Computed values

PBEsol (partly with r2SCAN force constants) + T-matrix and Boltzmann transport gives Sn on C's site in 4H-SiC (P63mc) (4H polytype, hexagonal (h) C site, charge +2, no free-carrier scattering, 1e20 defects/cm³, averaged over directions) (remark: the same calculation in r2SCAN missed its lab check on dopants that give free carriers; the defect's scattering is probably a little low; rough, as its electronic state depends on the k-points; the force constants are rough; sensitive to a small gap between the defect's levels) a lattice thermal conductivity at 300 K (free paths limited by boundaries to 20 nm) of 21.1 W/(m K), a lattice thermal conductivity at 300 K (free paths limited by boundaries to 100 nm) of 38.2 W/(m K) and a lattice thermal conductivity at 300 K (free paths limited by boundaries to 1000 nm) of 53.3 W/(m K). PBEsol (partly with r2SCAN force constants) + T-matrix and Boltzmann transport gives B on In's site in zinc-blende InP (F-43m) (neutral) (remark: the same calculation in r2SCAN missed its lab check) a lattice thermal conductivity at 300 K (1e17 defects/cm³) of 51.0 W/(m K), a lattice thermal conductivity at 300 K (1e18 defects/cm³) of 49.9 W/(m K), a lattice thermal conductivity at 300 K (1e19 defects/cm³) of 42.0 W/(m K), a lattice thermal conductivity at 300 K (1e20 defects/cm³) of 22.1 W/(m K) and a lattice thermal conductivity at 300 K (1e21 defects/cm³) of 8.89 W/(m K). PBEsol (partly with r2SCAN force constants) + T-matrix and Boltzmann transport predicts that a Hf-for-Ga substitution (Hf(Ga)) in beta-Ga₂O₃ (C2/m) (octahedrally coordinated Ga site, q = +1, defect density 1e20 cm⁻³, without phonon-carrier scattering, orientation-averaged) (remark: the same calculation in r2SCAN missed its lab check on dopants that give free carriers) has a lattice thermal conductivity at 300 K (with only the defect's mass change) of 14.6 W/(m K). r2SCAN + T-matrix and Boltzmann transport gives a W-for-Al substitution (W(Al)) in B3 AlP (q = +1, S = 2/2, without phonon–carrier scattering, n_def = 1×10²⁰ cm⁻³) (remark: this method missed its lab check on dopants that give free carriers; the defect's scattering is probably a little low; leaves out scattering by the defect's spin or reorientation) a lattice thermal conductivity at 300 K (free paths limited by boundaries to 20 nm) of 10.4 W/(m K), a lattice thermal conductivity at 300 K (free paths limited by boundaries to 100 nm) of 19.0 W/(m K) and a lattice thermal conductivity at 300 K (free paths limited by boundaries to 1000 nm) of 27.0 W/(m K). HSE06 (partly with r2SCAN force constants) + T-matrix and Boltzmann transport predicts that a Be-for-Zn substitution (Be(Zn)) in ZnInGaO₄ (R3m) (ordered structural model, uncharged defects at 1 × 10²⁶ m⁻³, orientation-averaged) (remark: the same calculation in r2SCAN missed its lab check; the real, disordered material conducts heat much less well) has a lattice thermal conductivity at 300 K (free paths limited by boundaries to 20 nm) of 5.32 W/(m K), a lattice thermal conductivity at 300 K (free paths limited by boundaries to 100 nm) of 9.41 W/(m K) and a lattice thermal conductivity at 300 K (free paths limited by boundaries to 1000 nm) of 16.1 W/(m K). PBEsol (partly with r2SCAN force constants) + T-matrix and Boltzmann transport gives Si on In's site in bixbyite In2O3 (Ia-3) (S6-symmetric In site, charge +1, no free-carrier scattering) (remark: the same calculation in r2SCAN missed its lab check on dopants that give free carriers; the defect's scattering is probably a little low) a lattice thermal conductivity at 300 K (1e17 defects/cm³) of 12.8 W/(m K), a lattice thermal conductivity at 300 K (1e18 defects/cm³) of 12.8 W/(m K), a lattice thermal conductivity at 300 K (1e19 defects/cm³) of 12.7 W/(m K), a lattice thermal conductivity at 300 K (1e20 defects/cm³) of 11.8 W/(m K) and a lattice thermal conductivity at 300 K (1e21 defects/cm³) of 8.32 W/(m K). HSE06 (partly with r2SCAN force constants) + T-matrix and Boltzmann transport predicts that a Sn-for-As substitution (Sn(As)) in zinc-blende AlAs (F4̄3m) (-1 charge state, excluding phonon scattering by free carriers) (remark: the same calculation in r2SCAN missed its lab check on dopants that give free carriers; the defect's scattering is probably a little low) has a lattice thermal conductivity at 300 K (1e17 defects/cm³) of 99.8 W/(m K), a lattice thermal conductivity at 300 K (1e18 defects/cm³) of 97.5 W/(m K), a lattice thermal conductivity at 300 K (1e19 defects/cm³) of 81.6 W/(m K), a lattice thermal conductivity at 300 K (1e20 defects/cm³) of 43.8 W/(m K) and a lattice thermal conductivity at 300 K (1e21 defects/cm³) of 17.5 W/(m K). PBEsol (partly with r2SCAN force constants) + T-matrix and Boltzmann transport predicts that an interstitial Ag atom (Agᵢ) in diamond cubic Si (+1 charge state, 1 × 10²⁰ defects per cm³, excluding phonon scattering by free carriers) (remark: the same calculation in r2SCAN missed its lab check on dopants that give free carriers) has a lattice thermal conductivity at 300 K (free paths limited by boundaries to 20 nm) of 11.3 W/(m K), a lattice thermal conductivity at 300 K (free paths limited by boundaries to 100 nm) of 20.4 W/(m K) and a lattice thermal conductivity at 300 K (free paths limited by boundaries to 1000 nm) of 29.6 W/(m K). r2SCAN + T-matrix and Boltzmann transport predicts that a Zn-for-Be substitution (Zn(Be)) in α-BeO (direction-averaged, q = -2, n_def = 1e20 cm⁻³, carrier-phonon scattering not included) (remark: this method missed its lab check on dopants that give free carriers; the defect's scattering is probably a little low) has a lattice thermal conductivity at 300 K (with only the defect's force-constant change) of 126 W/(m K). HSE06 (partly with r2SCAN force constants) + T-matrix and Boltzmann transport predicts that a Sn-for-As substitution (Sn(As)) in c-BAs (-1 charge state, 1 × 10²⁰ defects per cm³, excluding phonon scattering by free carriers) (remark: the same calculation in r2SCAN missed its lab check on dopants that give free carriers) has a lattice thermal conductivity at 300 K (free paths limited by boundaries to 20 nm) of 20.3 W/(m K), a lattice thermal conductivity at 300 K (free paths limited by boundaries to 100 nm) of 58.2 W/(m K) and a lattice thermal conductivity at 300 K (free paths limited by boundaries to 1000 nm) of 122 W/(m K). r2SCAN + T-matrix and Boltzmann transport gives a P-for-Hf substitution (P(Hf)) in monoclinic HfO₂ (-1 charge state, P relaxed off-center, excluding scattering by free carriers, orientationally averaged) (remark: this method missed its lab check on dopants that give free carriers; the defect's scattering is probably a little low; the host's anharmonic force constants fit less well than usual) a lattice thermal conductivity at 300 K (1e17 defects/cm³) of 13.0 W/(m K), a lattice thermal conductivity at 300 K (1e18 defects/cm³) of 13.0 W/(m K), a lattice thermal conductivity at 300 K (1e19 defects/cm³) of 12.8 W/(m K), a lattice thermal conductivity at 300 K (1e20 defects/cm³) of 10.9 W/(m K) and a lattice thermal conductivity at 300 K (1e21 defects/cm³) of 6.08 W/(m K). HSE06 (partly with r2SCAN force constants) + T-matrix and Boltzmann transport gives a Mo-for-Ga substitution (Mo(Ga)) in wurtzite GaN (P6₃mc) (direction-averaged, q = +3, n_def = 1e20 cm⁻³, carrier-phonon scattering not included) (remark: the same calculation in r2SCAN missed its lab check on dopants that give free carriers; the defect's scattering is probably a little low; from a small supercell, whose images affect the defect strongly) a lattice thermal conductivity at 300 K (with only the defect's force-constant change) of 127 W/(m K). PBEsol (partly with r2SCAN force constants) + T-matrix and Boltzmann transport gives N on O's site in rutile SnO2 (P42/mnm) (charge -1, no free-carrier scattering, 1e20 defects/cm³, averaged over directions) (remark: the same calculation in r2SCAN missed its lab check on dopants that give free carriers; the defect's scattering is probably a little low) a lattice thermal conductivity at 300 K (free paths limited by boundaries to 20 nm) of 10.4 W/(m K), a lattice thermal conductivity at 300 K (free paths limited by boundaries to 100 nm) of 19.3 W/(m K) and a lattice thermal conductivity at 300 K (free paths limited by boundaries to 1000 nm) of 29.6 W/(m K). r2SCAN + T-matrix and Boltzmann transport predicts that a Ta-for-B substitution (Ta(B)) in c-BN (+2 charge state, 1 × 10²⁰ defects per cm³, excluding phonon scattering by free carriers) (remark: this method missed its lab check on dopants that give free carriers) has a lattice thermal conductivity at 300 K (with only the defect's mass change) of 318 W/(m K). HSE06 (partly with r2SCAN force constants) + T-matrix and Boltzmann transport gives a Sb-for-Al substitution (Sb(Al)) in alpha-Al₂O₃ (R3̄c) (+2 charge state, 1 × 10²⁰ defects per cm³, excluding phonon scattering by free carriers) (remark: the same calculation in r2SCAN missed its lab check on dopants that give free carriers; the defect's scattering is probably a little low) a lattice thermal conductivity at 300 K (perpendicular to c) of 27.1 W/(m K) and a lattice thermal conductivity at 300 K (along c) of 28.0 W/(m K). PBEsol (partly with r2SCAN force constants) + T-matrix and Boltzmann transport predicts that an Ag-for-Mg substitution (Ag(Mg)) in MgO (Fm3̄m) (-1 charge state, 1 × 10²⁰ defects per cm³, excluding phonon scattering by free carriers) (remark: the same calculation in r2SCAN missed its lab check on dopants that give free carriers) has a lattice thermal conductivity at 300 K (with only the defect's mass change) of 44.2 W/(m K). r2SCAN + T-matrix and Boltzmann transport gives Sb on Al's site in wurtzite AlN (P63mc) (charge -2, no free-carrier scattering, 1e20 defects/cm³, averaged over directions) (remark: this method missed its lab check on dopants that give free carriers) a lattice thermal conductivity at 300 K (with only the defect's mass change) of 140 W/(m K). PBEsol (partly with r2SCAN force constants) + T-matrix and Boltzmann transport predicts that a Ti-for-Zn substitution (Ti(Zn)) in zincite (ZnO) (direction-averaged, q = +2, n_def = 1e20 cm⁻³, carrier-phonon scattering not included) (remark: the same calculation in r2SCAN missed its lab check on dopants that give free carriers; the defect's scattering is probably a little low) has a lattice thermal conductivity at 300 K (free paths limited by boundaries to 20 nm) of 8.74 W/(m K), a lattice thermal conductivity at 300 K (free paths limited by boundaries to 100 nm) of 16.2 W/(m K) and a lattice thermal conductivity at 300 K (free paths limited by boundaries to 1000 nm) of 26.3 W/(m K). PBEsol (partly with r2SCAN force constants) + T-matrix and Boltzmann transport predicts that a B-for-As substitution (B(As)) in zinc-blende GaAs (-2 charge state, 1 × 10²⁰ defects per cm³, excluding phonon scattering by free carriers) (remark: the same calculation in r2SCAN missed its lab check on dopants that give free carriers) has a lattice thermal conductivity at 300 K (with only the defect's mass change) of 31.2 W/(m K). PBEsol (partly with r2SCAN force constants) + T-matrix and Boltzmann transport predicts that a substitutional Ge atom (Ge(C)) in C (Fd3̄m) (1 × 10²⁰ neutral defects per cubic centimeter) (remark: the same calculation in r2SCAN missed its lab check) has a lattice thermal conductivity at 300 K (free paths limited by boundaries to 20 nm) of 64.5 W/(m K), a lattice thermal conductivity at 300 K (free paths limited by boundaries to 100 nm) of 173 W/(m K) and a lattice thermal conductivity at 300 K (free paths limited by boundaries to 1000 nm) of 326 W/(m K). r2SCAN + T-matrix and Boltzmann transport gives a Zr-for-Ge substitution (Zr(Ge)) in zinc-blende GeSi (ordered host, charge-neutral defect with zirconium relaxed off-center) (remark: this method missed its lab check; the real, disordered material conducts heat much less well) a lattice thermal conductivity at 300 K (1e17 defects/cm³) of 127 W/(m K), a lattice thermal conductivity at 300 K (1e18 defects/cm³) of 122 W/(m K), a lattice thermal conductivity at 300 K (1e19 defects/cm³) of 93.4 W/(m K), a lattice thermal conductivity at 300 K (1e20 defects/cm³) of 42.4 W/(m K) and a lattice thermal conductivity at 300 K (1e21 defects/cm³) of 14.2 W/(m K). HSE06 (partly with r2SCAN force constants) + T-matrix and Boltzmann transport predicts that an Er-for-Si substitution (Er(Si)) in β-Si₃N₄ (-1 charge state, 1 × 10²⁰ defects per cm³, excluding phonon scattering by free carriers) (remark: the same calculation in r2SCAN missed its lab check on dopants that give free carriers; the defect's scattering is probably a little low; this method makes the pure crystal's conductivity far too high) has a lattice thermal conductivity at 300 K (perpendicular to c) of 38.3 W/(m K) and a lattice thermal conductivity at 300 K (along c) of 71.5 W/(m K). HSE06 (partly with r2SCAN force constants) + T-matrix and Boltzmann transport predicts that an In-for-B substitution (In(B)) in zinc-blende BP (F4̄3m) (uncharged) (remark: the same calculation in r2SCAN missed its lab check; rough, as it's largely extrapolated to long waves; from a small supercell, whose images affect the defect strongly) has a lattice thermal conductivity at 300 K (1e21 defects/cm³) of 40.9 W/(m K). PBEsol (partly with r2SCAN force constants) + T-matrix and Boltzmann transport gives O on P's site in zinc-blende GaP (F-43m) (charge -1, no free-carrier scattering, 1e20 defects/cm³) (remark: the same calculation in r2SCAN missed its lab check on dopants that give free carriers; from a small supercell, whose images affect the defect strongly) a lattice thermal conductivity at 300 K (with only the defect's mass change) of 92.4 W/(m K).